Calculated properties

GeMg₂Rh₄Zr in P4/mmm, No. 123
functional: HSE06
calculated VBM–CBM gap: 0.00 eV

C₁₈H₁₄O₂Se₂ in P1̄, No. 2, -1.5% biaxial strain in the (010) plane
functional: DD-r2SCANH
remark: doubtful: the k-mesh, or the interpolation on it, may be too coarse
calculated VBM–CBM gap: 1.14 eV